Calculated properties

Compound & Symmetry & System & Functional & Remark & Result \\
\hline
Y$_6$AsBi$_5$ & C2/m & - & r2SCAN meta-GGA & - & formation energy from the elements -1.24 eV/atom \\
SrBaSi & Pnma & - & HISS+SOC & - & calculated electronic band gap 0.50 eV \\
(010) Sn$_2$Au$_5$Sb$_2$ surface & C2/m & film 4.4 angstroms in thickness & GGA-PBEsol & doubtful: the cells may differ in a second way, such as a distortion that only some of them made, so their differences needn't come from the stated change & γ$_{surf}$ 0.42 J/m² \\
Mg4Sc3Ag & P4/mmm & (110) surface, 12.3 Å film & HSE06 hybrid DFT & - & WF 3.81 eV \\
CoPtNi2Si2 & P4mm & - & HSE06 hybrid DFT & - & calculated electronic band gap 0.00 eV \\
TlLi$_3$ & Fm$\bar{3}$m & neutral V$_\text{Li}$ (next to 8 Li), Li-rich limit, 32-atom supercell & BLYP & doubtful: it includes the strain energy of another functional's geometry & E$_{form}$ 0.58 eV \\
(110) Mg$_3$BN$_3$ surface & P4/mmm & film 8.7 angstroms in thickness & HISS & - & calculated minimum direct band gap 2.535 eV \\
Sn$_4$SeTe$_3$ & P2/c & Sb$_\text{Se}$, 1 out of 4 & LAK & doubtful: it includes the strain energy of another functional's geometry & energy of substitution 0.05 eV \\
ilmenite-type ZnGeO$_3$ & R$\bar{3}$ & Pd$_\text{Zn}$, 1 out of 8 & r2SCAN meta-GGA & - & a 4.978 angstrom; lattice parameter c 13.98 angstrom; mean distance between the dopant and its 3 nearest neighbours 2.142 angstrom; relative change in volume per atom 1.445 % \\
Sn$_3$Cu$_2$Au & P$\bar{3}$m1 & - & r2SCAN meta-GGA & - & DOS within ~0.4 eV of E$_F$ 0.311 states/eV per atom \\
Bi$_3$Zn$_2$Ca$_2$ & P$\bar{1}$ & In$_\text{Bi}$ (next to 1 Bi, 6 Ca and 1 Zn), 1 out of 12 & r2SCAN+SOC & doubtful: it includes the strain energy of another functional's geometry & energy of substitution 0.52 eV \\
SnPt$_8$ & I4/mmm & - & r2SCAN meta-GGA & - & DOS within ~0.2 eV of E$_F$ 0.941 states/eV per atom \\
CrI3 & - & Ti substituting for Cr in a sheet, 1 in 8 & GGA-PBEsol & - & ionization potential 4.73 eV \\
(100) RuLaGe surface & P4/nmm & film 4.3 angstroms in thickness & r2SCAN+SOC & - & DOS within ~0.2 eV of E$_F$ 0.976 states/eV per atom \\
(110) MoHfN surface & P4/nmm & film 9.0 angstroms in thickness & DFT-LDA & - & WF 3.97 eV \\
RuTaZr & - & thin (110)-oriented layer, ~11 Å thick & GGA-PBEsol & - & a 4.504 angstrom; length of lattice vector b 10.22 angstrom; avg. NN distance r$_{NN}$ 2.646 angstrom; thickness t measured between outermost atomic centres 9.307 angstrom \\
FeCuPd8Pt & Cm & - & AM05 & doubtful: it includes the strain energy of another functional's geometry & excess enthalpy over a mechanical mixture of C2/m Fe$_2$Pd$_8$Pt and C2/m Cu$_2$Pd$_8$Pt -5.975 meV per atom \\
Pt3PdS8 & R-3m & sheet, 1 layer & HSE06+BSE & - & lowest direct exciton binding energy 0.631 eV; lowest dipole-allowed exciton energy 1.657 eV \\
Co4Pt3Ni & Immm & (010) surface, 3.7 Å film & HISS & - & DOS within ~0.2 eV of E$_F$ 0.277 states/eV per atom; spin polarisation of the electronic states near the Fermi level -33.99 %; maximum local spin moment 2.537 μ_B \\
(100) CuNpPO surface & P4/nmm & film 3.7 angstroms in thickness & SevenNet-0 (machine-learned potential) & - & γ$_{surf}$ 1.08 J/m² \\
K2PdF4 & P4/mmm & O substituting for F, 1 in 16 & r2SCAN meta-GGA & doubtful & calculated max. energy gap near E$_F$ 0.956 eV \\
Pd3Sn & I4/mmm & (100) surface, 8.1 Å film & SOGGA & doubtful: it includes the strain energy of another functional's geometry & γ$_{surf}$ 1.68 J/m² \\
(100) K$_5$H$_4$F surface & Immm & film 3.9 angstroms in thickness & HISS & - & calculated electronic band gap 3.79 eV \\
SnNbY & P4/nmm & - & GGA-PBEsol & doubtful: the cell is unstable against strain in DFT & elastic stiffness coefficient c$_{11}$ 96.97 GPa; elastic stiffness coefficient c$_{12}$ 126.2 GPa; elastic stiffness coefficient c$_{13}$ 66.91 GPa; elastic stiffness coefficient c$_{33}$ 176.5 GPa; elastic stiffness coefficient c$_{44}$ 50.25 GPa \\